First-principles data

harmonic transition-state theory on r2SCAN+rVV10//rev-vdW-DF2 run on surface reaction Mo(N(CH3)2)4(ads) → Mo(CH3NCH2)(N(CH3)2)3(ads) + H(ads) on Mo(110) at a preadsorbed C coverage of 9.1 nm⁻², A = 1.75 nm² (remark: the same calculation in rev-vdW-DF2 missed its lab check on clean surfaces' barriers; the layer has a lower arrangement that the search missed; the surface itself rearranges; counts from the reactant's rearranged layer; may include a further rebuilding of the surface) finished: common logarithm of the reaction probability per surface collision from the gas phase at 300 °C, layer blocking not included = 0.0